DFT results

GaInAs2 (strain: −2%)
functional: golden rule with model ε(q) on k·p from HSE with spin-orbit coupling, exact exchange interpolated by composition
log10(direct Auger coefficient C_n): -29.78 cm⁶/s

GaInSb2 (strain: −2%)
functional: golden rule with model ε(q) on k·p from HSE with spin-orbit coupling, exact exchange interpolated by composition
log10(direct Auger coefficient C_n): -27.32 cm⁶/s
log10 of the direct Auger recombination coefficient for holes: -26.24 cm⁶/s

GaInAsSb (strain: −2%)
functional: VASP (mBJ)
log10(direct Auger coefficient C_n): -25.65 cm⁶/s
log10 of the direct Auger recombination coefficient for holes: -27.75 cm⁶/s
lowest indirect valley (X or L) energy above the direct valley: 0.168 eV

GaSb (strain: −1.7%)
functional: VASP (mBJ)
log10(direct Auger coefficient C_n): -30.87 cm⁶/s
log10 of the direct Auger recombination coefficient for holes: -28.26 cm⁶/s
lowest indirect valley (X or L) energy above the direct valley: 0.0446 eV

Ga2In2As3Sb (strain: −2%)
functional: VASP (mBJ)
log10(direct Auger coefficient C_n): -27.50 cm⁶/s
log10 of the direct Auger recombination coefficient for holes: -27.07 cm⁶/s
lowest indirect valley (X or L) energy above the direct valley: 0.421 eV

In4P3Sb (strain: −2%)
functional: golden rule with model ε(q) on k·p from HSE with spin-orbit coupling, exact exchange interpolated by composition
log10(direct Auger coefficient C_n): -29.65 cm⁶/s
log10 of the direct Auger recombination coefficient for holes: -27.58 cm⁶/s

Ga2AsSb at +2% strain
functional: VASP (HSE06, coarse mesh)
log10(direct Auger coefficient C_n): -28.01 cm⁶/s
log10 of the direct Auger recombination coefficient for holes: -28.08 cm⁶/s
lowest indirect valley (X or L) energy above the direct valley: 0.200 eV